DFT results

| Compound | Symmetry | Case | Functional | Result |
|---|---|---|---|---|
| O8 Sr1 Te3(100) surface | #84 | terminated by a half-occupied layer of O over Te, from the bulk band edges | DFT (r2SCAN) | electron affinity 3.58 eV |
| Lu3Ti4O12 | Pnma | - | r2SCAN+U | calculated smallest direct gap 0.97 eV |
| Ge1 O5 Sn3(101) surface | #4 | terminated by Sn over Sn and 2 O, from the bulk band edges | hybrid DFT (HSE06) | ionization potential (IP) 5.28 eV |
| defect chalcopyrite HgAl2S4(001) surface | - | terminated by a half-occupied layer of Al over 2 S, from the bulk band edges | hybrid DFT (HSE06) | electron affinity 4.89 eV |